Calculated properties

* tantalum tungsten carbide TaW4C5 in No. 38: DFT-r2SCAN mass per unit volume 15.28 g/cm³, E_compound − E_competing phases 95 meV/atom, cohesive energy per atom 7.97 eV/atom, density of states at the Fermi level 0.29 per eV per atom